Task: estimate the HSE06, with a core hole and no reference result for orthorhombic Ca2CeO4 [Pbam].
Answer: mean O 1s BE (HSE06 with a core hole) 526.05 eV

Q: What does r²SCAN+rVV10 give for tetragonal BaCdBi2 [I4/mmm]?
A: The magnetic moment is 0.00 μ_B/atom.